DFT results

FeSi (space group F4̄3m, #216) by WC => average DOS within approximately ±0.2 eV of the Fermi level 1.541 states/eV per atom, Fermi velocity averaged over the Fermi surface 2.006 10⁵ m/s, spin polarization ratio near the Fermi energy -68.11 %, maximum atom-resolved spin moment 1.058 μB
Mo₄V₃ (space group I4/mmm, #139), (110)-plane biaxial strain: -0.75% by PBEsol => average DOS within approximately ±0.2 eV of the Fermi level 0.603 states/eV per atom, strain energy 1.871 meV atom⁻¹, mean in-plane stress (negative in compression) -2.751 GPa
B19 PtTi, +1.5% uniaxial strain parallel to [010] by WC => average DOS within approximately ±0.2 eV of the Fermi level 1.095 states/eV per atom, Fermi velocity averaged over the Fermi surface 3.025 10⁵ m/s, longitudinal stress in uniaxial tension (+) or compression (−) 4.301 GPa
Nb₂PdS₆ (space group C2/m, #12), (010)-plane biaxial strain: +2.4% by r²SCAN+D3(BJ) => average DOS within approximately ±0.2 eV of the Fermi level 0.153 states/eV per atom, strain energy 8.093 meV atom⁻¹, mean in-plane stress (negative in compression) 2.660 GPa